| Crystal | Symmetry | Case | experiment | Theory | Result |
|---|---|---|---|---|---|
| As2Ca2Cd2Se2Yb | R-3m, #166 | - | - | HSE06 | theoretical least direct gap 1.71 eV |
| orthorhombic barium iodide | - | - | density 5.15 g/cm³ (C23), cohesive energy 3.55 eV per atom (heats of formation) | r2SCAN | density 5.01 g/cm³; cohesive energy 3.61 eV/atom |
| C6HfN6Ru | Fm-3m, #225 | - | - | r2SCAN | formation energy -0.2 eV/atom |
| In2Nb6P3S6 | P-62m, #189 | - | - | r2SCAN | net magnetic moment 0.0 μB/atom |
| Be2Pt3Y | P6/mmm, #191 | - | - | PBEsol | formation energy -1.0 eV/atom |
| N12Re3Ta3Ti2 | P-62m, #189 | - | - | r2SCAN | density 10.02 g/cm³; cohesive energy 6.40 eV/atom; states at Fermi level 0.204 per eV per atom |
| N16Zr15 | Pmma, #51 | - | - | r2SCAN | density 6.88 g/cm³; energy above competing phases 31 meV/atom; cohesive energy 7.11 eV/atom; states at Fermi level 0.23 per eV per atom |
| O2Rb2Sn | P212121, #19 | - | - | r2SCAN | net magnetic moment 0.0 μB/atom |
| ordered Na0.2Li0.8Mg0.8Zn1.2AlTe4 | I-4, #82 | - | - | the study of doping limits (r2SCAN, against HSE06's band edges) | p-type doping limit above the valence-band top 1.11 eV; n-type doping limit below the conduction-band bottom 0.94 eV; lower doping limit 0.94 eV |
| Ni2Pt3 | I4/mmm, #139 | (105) surface plane | - | r2SCAN | adsorption energy of F by r2SCAN -0.28 eV |
| Na2Sc3Te4 | P-3m1, #164 | - | - | r2SCAN+rVV10 | density 4.35 g/cm³; energy above competing phases 71 meV/atom; cohesive energy 3.97 eV/atom; states at Fermi level 0.36 per eV per atom |
| Ag24Ca7F48Li | Cmm2, #35 | - | - | r2SCAN | formation energy -2.0 eV/atom |
| BiNbO4 (bismuth niobate) | Pnna, #52 | (010) surface plane | - | r2SCAN | surface energy 0.7 J/m2 |
| As7Ho2Ni12 | P-6, #174 | - | - | r2SCAN | shear modulus 53 GPa; Young's modulus 144 GPa |
| PbO (lead(II) oxide) | P4/n, #85 | (001) surface plane | - | r2SCAN+rVV10 | semilocal ionisation energy 4.28 eV; semilocal electron affinity 2.63 eV |
| Sm2BiSb | P63/mmc | (10-12) surface | - | r2SCAN | surface energy 0.9 J/m2 |
| inverse spinel magnesium orthotitanate | Imma, #74 | - | - | HSE06 | volume 11 Å³/atom |
| AgMoS4Ta | Cmcm, #63 | - | - | r2SCAN+rVV10 | formation energy -0.9 eV/atom |
| LaAl2 (lanthanum dialuminide) | P63/mmc, #194 | - | - | r2SCAN | mean energy of a set of vacancies 1.32 eV |
| ordered AuGa0.5Al0.5O2 | P-3m1, #164 | - | - | HSE06 | theoretical least direct gap 2.66 eV; theoretical band gap with spin-orbit coupling 1.29 eV |
| PtOsP8F24 | R3m | - | - | HSE06+D3 | formation energy -2.3 eV/atom |
| O25P6PbSi2Ti2 | R-3, #148 | - | - | r2SCAN+U+rVV10 | bulk modulus 37 GPa |
| CsMgF3 | Pm-3m | - | - | r2SCAN+rVV10 | net magnetic moment 0.0 μB/atom |
| Ca2MgTeO6 | P21/c | - | - | HSE06 | formation energy -2.4 eV/atom |
| Co4Fe7Ga | P-1, #2 | (122) surface plane | - | r2SCAN | surface energy 2.4 J/m2 |
| ZnH2 (zinc hydride) | I-42d, #122 | - | - | GW (G₀W₀@r2SCAN) | theoretical band gap 5.6 eV |
| Ba2Ca3N6Si2 | C2/m, #12 | (11-2) surface plane | - | r2SCAN | surface energy 0.8 J/m2 |
| Ga4TmZr | C2/m, #12 | - | - | r2SCAN | volume 18 Å³/atom |
| B6Ge | R-3m, #166 | - | - | r2SCAN | density 3.44 g/cm³; cohesive energy 5.77 eV/atom; states at Fermi level 0.051 per eV per atom |
| Na2S12Zn11 | P-4m2, #115 | - | - | r2SCAN+rVV10 | density 3.96 g/cm³; energy above competing phases 14 meV/atom; cohesive energy 3.31 eV/atom |
| Mn9Pt2B8 | Pbam | - | - | r2SCAN | density 8.59 g/cm³; energy above competing phases 132 meV/atom; cohesive energy 5.11 eV/atom; states at Fermi level 0.26 per eV per atom |
| NbS2 (niobium disulfide) | I4/m, #87 | - | NbS2 (phase not stated): formation enthalpy -356 kJ/mol (298.15 K) | PBEsol | formation energy -1.0 eV/atom |